crystal & symmetry & case & method & lattice contribution to the thermal conductivity along a within one grain of size 100 nm [W/mK] & intragrain lattice thermal conductivity along b for a grain size of 100 nm [W/mK] & lattice contribution to the thermal conductivity along c within one grain of size 100 nm [W/mK] \\
\hline
Sr2AgF6 & Cmce & at 300 kelvin & DFT (r2SCAN) & 2.0 & 2.4 & 2.2 \\